Computed values

Crystal	Case	Method	Crystal density [g/cm³]	Crystal binding energy relative to isolated atoms [eV atom⁻¹]	Electronic DOS g(E$_{F}$) [per eV per atom]	lab value
hexagonal VSi$_{2}$	without spin polarization	r²SCAN	4.75	5.13	0.63	VSi2 (P6222): density = 4.627 g/cm³ (X-ray)